We ran DFT (PBEsol) on zinc-blende GaN (space group F-43m, no. 216) (+3% equibiaxial strain in (110), other strain components zero) and found that its hole mass (harmonic mean over directions) is 0.301 m_e, its energy relative to the unstrained cell is 27.28 meV/atom and its mean in-plane stress, positive in tension is 12.17 GPa. Measurements on unstrained GaN (wurtzite, P63mc) find a hole mass of 0.8 m_e (approximate).
When VNi2AlO6 (space group R3, no. 146) is calculated with DFT (PBE) (remark: doubtful), the hole mass (harmonic mean over directions) is 2.080 m_e.
We ran PBE+D3(BJ) on CdCl2 (space group Ibam) and found that its hole mass (harmonic mean over directions) is 1.171 m_e.
When B5P4Sb (space group Imm2, no. 44) is calculated with DFT (PBE), the hole mass (harmonic mean over directions) is 0.353 m_e.